Q: What does LDA give for HfPd7 in Fm-3m (at 3 GPa)?
A: The density of states within about 0.2 eV of the Fermi energy is 0.837 states/eV per atom.

Task: estimate the evGW0@r2SCAN result for Cs2HfI3Cl3 in Fmm2.
Answer: calculated VBM–CBM gap 5.16 eV

Q: What does GGA-PBEsol give for Zr4ZnC2Bi in P-6m2 (biaxially strained by +1% in the (10-10) plane)?
A: The cell volume per atom is 17.5 Å3/atom.

Task: estimate the r²SCAN result for Ta3WB3 in R3m (at p = 6 GPa).
Answer: a-axis length 3.190 Å, unit cell dimension c 30.03 Å, volumetric mass density 14.29 g cm⁻³, mean NN distance 2.217 Å, min. B–1NN distance 2.191 Å and longest B bond length in the first coordination shell 2.458 Å

Task: estimate the r²SCAN result for In4Ga3N6Sb in R3m.
Answer: volumetric mass density 6.356 g cm⁻³, mean NN distance 2.095 Å, a-axis length 3.392 Å, unit cell dimension c 68.77 Å and mean bond length between the N site and its 4 nearest neighbours 2.095 Å

Task: estimate the OFR2 result for VTaMoMn in P42/mmc.
Answer: E_f -0.12 eV per atom

Q: What does PET-MAD-S 1.6 (machine-learned potential) give for Pb3Hg2S4Te in R3m?
A: The cell volume per atom is 26.0 Å3/atom.

Q: What does r²SCAN give for PbCoF4 in C2/m?
A: The θD from the mean sound velocity is 237.9 K.

Q: What does GGA-PBEsol give for CsAs4N3O6 in P6/mmm (+1.8% shear, axes [1-100] and [11-20])?
A: The electron effective mass m* is 0.44 m_e.

Task: estimate the LDA result for LaSH in P-6m2.
Answer: compression modulus 92 GPa

Q: What does SevenNet-l3i5 (machine-learned potential) give for Y2Se3 in R-3?
A: The G_Hill is 20.86 GPa, the Young's modulus (Voigt–Reuss–Hill average) is 53.58 GPa, the second-order elastic constant C11 is 71.58 GPa, the second-order elastic constant C12 is 27.89 GPa, the second-order elastic constant C13 is 27.15 GPa and the second-order elastic constant C33 is 64.83 GPa.

Task: estimate the G0W0+BSE result for AgSnCl3 in P1.
Answer: electron–hole binding energy of the lowest direct excitonic state 0.771 eV, first bright exciton energy EX 4.047 eV and n(589 nm) with excitonic effects 2.079

Task: estimate the HISS result for V3Fe2Pt in P3m1 (constrained to the Mn3Fe2Pt lattice).
Answer: density of states within about 0.2 eV of the Fermi energy 0.646 states/eV per atom

Q: What does LDA give for RuCuAl4 in C2/m?
A: The cell volume per atom is 13.5 Å3/atom.

Task: estimate the B3PW91 result for chalcopyrite CdSnP2 in I-42d (biaxially strained by -2% in the (100) plane).
Answer: calculated minimum vertical band gap 1.519 eV
In the lab, unstrained CdSnP2 (chalcopyrite, I-42d) shows a band gap of 1.17 eV (direct, lowest interband transition A).

Task: estimate the r²SCAN result for Ta2VFe3 in P63/mmc (remark: doubtful).
Answer: net spin moment 0.96 μB/atom

Q: What does rev-vdW-DF2 give for ZnCN2 in R-3m (+2% uniaxial deformation along [1-100])?
A: The energy difference ΔE with respect to the unstrained lattice is 1.449 meV per atom and the σ (uniaxial, tension positive) is 2.217 GPa.

Task: estimate the PET-OMat-S (machine-learned potential) result for Ga2InNAs2 in P3m1.
Answer: cell volume per atom 21.4 Å3/atom

Task: estimate the GGA-PBEsol result for LiAg2TaSe4 in P-42m.
Answer: static εr 5.3

Q: What does r²SCAN give for Ni3Pb in Pm-3m?
A: The density of states within about 0.2 eV of the Fermi energy is 0.679 states/eV per atom and the ⟨vF⟩ is 1.375 10⁵ m/s.

Q: What does rSCAN give for TlVF8 in Amm2 (-1% uniaxial deformation along [001]) (remark: doubtful)?
A: The orientationally averaged effective hole mass (harmonic average) is 0.899 m_e.

Q: What does SevenNet-l3i5 (machine-learned potential) give for InLaAu2Zn2 in C2/m?
A: The G_Hill is 12.42 GPa, the Young's modulus (Voigt–Reuss–Hill average) is 35.30 GPa, the Poisson's ratio νH in the Hill approximation is 0.420, the isotropic aggregate VP is 3.004 km s⁻¹, the polycrystalline shear wave velocity is 1.113 km s⁻¹ and the θD from the mean sound velocity is 135.3 K.

Q: What does HSE give for Li14Mn2O9 in P-3?
A: The net spin moment is 0.40 μB/atom.

Q: What does MACE-MPA-0 (machine-learned potential) give for Hf3VO8 in P-4m2?
A: The cell volume per atom is 10.9 Å3/atom.

Task: estimate the PET-OMat-S (machine-learned potential) result for W3Ti2Si2C7 in R3m.
Answer: cell volume per atom 12.3 Å3/atom

Q: What does GGA-PBEsol give for Pt7Pd2 in P-62m?
A: The cell volume per atom is 15.1 Å3/atom.

Q: What does r²SCAN give for In2HfC in P63/mmc?
A: The calculated VBM–CBM gap is 0.00 eV.

Q: What does MACE-MPA-0 (machine-learned potential) give for CoPt5 in P4/mmm?
A: The G_Hill is 72.15 GPa, the Young's modulus (Voigt–Reuss–Hill average) is 197.8 GPa, the second-order elastic constant C11 is 401.1 GPa, the second-order elastic constant C12 is 160.4 GPa, the second-order elastic constant C13 is 216.2 GPa and the second-order elastic constant C33 is 316.0 GPa.

Task: estimate the GGA-PBEsol result for CdSiN2 in I-42d (-1.2% biaxial strain in the (001) plane).
Answer: electron effective mass m* 0.31 m_e

Q: What does vdW-DF2 give for NiPd3InBi in P3m1?
A: The calculated VBM–CBM gap is 0.00 eV.

Q: What does vdW-DF give for CrB-type ScSi in Cmcm (at 8 GPa)?
A: The cell volume per atom is 17.5 Å3/atom.

Q: What does vdW-DF-C09 give for Ag2ZnSiTe4 in I-4?
A: The second-order elastic constant C13 is 49.23 GPa, the second-order elastic constant C33 is 62.40 GPa, the second-order elastic constant C44 is 17.36 GPa, the Poisson's ratio νH in the Hill approximation is 0.387, the isotropic aggregate VP is 3.537 km s⁻¹ and the polycrystalline shear wave velocity is 1.518 km s⁻¹.